With RPBE, we obtain for the Ni3GaSb(11-20) surface (space group P-6m2, no. 187) a ΔE_H (RPBE) of -0.44 eV, a *CH3 adsorption energy ΔE from RPBE of 0.92 eV and a RPBE adsorption energy difference ΔE_H − ΔE_CH3 of -1.35 eV.

Calculations on Hf8N8Te9 (space group R-3m, no. 166) with r2SCAN meta-GGA yield a mean atomic volume of 21 A^3/atom.

With r2SCAN meta-GGA, we obtain for AgPb2Nb3O10 (space group Imm2) a ΔHf of -2.3 eV atom⁻¹.

Calculations on HgPtS2 (space group P2_1/c, no. 14) with r2SCAN meta-GGA yield a ΔHf of -0.4 eV atom⁻¹.

With r2SCAN meta-GGA, we obtain for PbZr2TiO8 (space group I-42m, no. 121) a mean atomic volume of 12 A^3/atom.

Calculations on ZrTaN (space group P4/mmm, no. 123) with r2SCAN meta-GGA yield a D_calc of 11.17 g cm⁻³, an energy relative to the most stable decomposition products of 21 meV atom⁻¹, an atomization energy per atom of 7.40 eV atom⁻¹ and a density of states at the Fermi level of 0.53 per eV per atom.

Calculations on the ZrW2(210) surface (space group Fd-3m, no. 227) with r2SCAN meta-GGA yield an E_surf of 3.3 J m-2.

Calculations on CrSi2N4 (space group R3m, no. 160) with r2SCAN meta-GGA yield a ΔHf of -1.0 eV atom⁻¹.